Calculated properties

## InAlN2 (P3m1), neutral N vacancy (site 4 of 6), 36-atom cell
PBE results
mean outward displacement of first-shell atoms from the defect site: -0.101 Å
largest displacement of a host atom: 0.161 Å

## ordered Al₀.₇₅In₀.₂₅P₀.₅As₀.₅ (No. 1)
RPBE results
conduction-band effective mass: 0.35 m0